DFT results

SrScAgTe₃ (space group #63) by DFT-PBEsol => shear sound speed (polycrystalline) 1.805 km/s, Debye temperature (elastic) 197.9 K
SrFe₂O₄ (space group #74) by hybrid DFT (HSE06) => shear sound speed (polycrystalline) 3.564 km/s, Debye temperature (elastic) 508.7 K